Calculated properties

* tetragonal rutile SnO2, substitutional vanadium on the Sn site, charge +1, no free-carrier scattering, 1e20 defects/cm³, averaged over directions: r²SCAN + T-matrix and Boltzmann transport (remark: this method missed its lab check on dopants that give free carriers; the defect's scattering is probably a little low; the change in the bonds probably reaches beyond the atoms calculated) lattice thermal conductivity at room temperature with defect scattering from force-constant changes only 36.0 W m⁻¹ K⁻¹
* 3C-SiC, H_C center, neutral, 1 unpaired electron, H relaxed off the site: PBEsol (partly with r²SCAN force constants) + T-matrix and Boltzmann transport (remark: the same calculation in r2SCAN missed its lab check; leaves out scattering by the defect's spin or reorientation; may not be converged in the phonon mesh; rough, as it's largely extrapolated to long waves; from a small supercell, whose images affect the defect strongly) phonon thermal conductivity at room temperature and a defect density of 1 × 10²¹ cm⁻³ 63.0 W m⁻¹ K⁻¹